At the r2SCAN level, CoIrSi4 in P4/mmm shows a ρ_calc of 7.295 g/cm3, a nearest-neighbor distance averaged over all atoms of 2.330 Å, a unit cell dimension a of 3.802 Å, a unit-cell edge length c of 5.725 Å and a mean distance d_avg of the 8 nearest atoms from the Ir site of 2.459 Å.

According to r2SCAN, In6AlN7 in I4/mmm has a ρ_calc of 7.953 g/cm3, a nearest-neighbor distance averaged over all atoms of 2.218 Å, a unit cell dimension a of 3.256 Å, a unit-cell edge length c of 32.06 Å and a mean distance d_avg of the 6 nearest atoms from the In site of 2.311 Å.

According to r2SCAN, Sc3HfAg4 in I4/mmm (I4/mmm order with 50% unlike pairs) has a ρ_calc of 7.791 g/cm3, a nearest-neighbor distance averaged over all atoms of 2.938 Å, a unit cell dimension a of 4.840 Å and a unit-cell edge length c of 27.11 Å.

At the r2SCAN level, CsH3Cu2S2O10 in C2/m shows a ρ_calc of 3.582 g/cm3, a nearest-neighbor distance averaged over all atoms of 1.489 Å, a unit cell dimension a of 8.960 Å, a lattice parameter b of 6.277 Å, a unit-cell edge length c of 8.723 Å and a β (conventional cell) of 113.0 deg.

At the r2SCAN level, Cd3SbBr3 in Pm shows a ρ_calc of 4.548 g/cm3, a nearest-neighbor distance averaged over all atoms of 2.701 Å, a unit cell dimension a of 7.362 Å, a lattice parameter b of 4.777 Å, a unit-cell edge length c of 7.364 Å and a β (conventional cell) of 99.96 deg.

At the r2SCAN level, La2Ag3Sn6 in I4mm shows a ρ_calc of 7.614 g/cm3, a nearest-neighbor distance averaged over all atoms of 2.889 Å, a unit cell dimension a of 4.562 Å, a unit-cell edge length c of 27.53 Å and an average first-shell bond length around the Ag site of 2.786 Å.

At the r2SCAN level, YScZr6Cu4 in Pmm2 shows a ρ_calc of 6.520 g/cm3 and a nearest-neighbor distance averaged over all atoms of 2.839 Å.

According to r2SCAN, Al7AsSb6 in I-4m2 has a ρ_calc of 4.144 g/cm3, a nearest-neighbor distance averaged over all atoms of 2.636 Å, a unit cell dimension a of 4.322 Å, a unit-cell edge length c of 42.67 Å and a mean distance d_avg of the 4 nearest atoms from the Al site of 2.645 Å.

At the PBEsol level, Zn2Pd6B in Fm-3m shows a ρ_calc of 10.45 g/cm3, a nearest-neighbor distance averaged over all atoms of 2.202 Å, a unit cell dimension a of 7.915 Å and a mean distance d_avg of the 12 nearest atoms from the Zn site of 2.799 Å.

At the r2SCAN level, Cu2CdSiTe4 in Aem2 shows a ρ_calc of 5.703 g/cm3, a nearest-neighbor distance averaged over all atoms of 2.571 Å, a unit cell dimension a of 8.580 Å, a lattice parameter b of 8.728 Å, a unit-cell edge length c of 12.10 Å and a mean distance d_avg of the 4 nearest atoms from the Si site of 2.597 Å. Experiment gives Cu2CdSiTe4 (tetragonal, I-42m) a density of 5.8811 g/cm³ (calculated from X-ray cell).

According to PBEsol, CsKZnPb in Ama2 has a ρ_calc of 4.659 g/cm3, a nearest-neighbor distance averaged over all atoms of 3.221 Å, a unit cell dimension a of 6.747 Å, a lattice parameter b of 8.232 Å, a unit-cell edge length c of 11.41 Å and a mean distance d_avg of the 2 nearest atoms from the Zn site of 2.656 Å.

At the HSE06+D3 level, C12H10Br2ZnN2O4 in P-1 shows a ρ_calc of 2.246 g/cm3, a nearest-neighbor distance averaged over all atoms of 1.261 Å, a unit cell dimension a of 3.726 Å, a lattice parameter b of 6.849 Å, a unit-cell edge length c of 14.01 Å and a mean distance d_avg of the 5 nearest atoms from the Br site of 2.696 Å.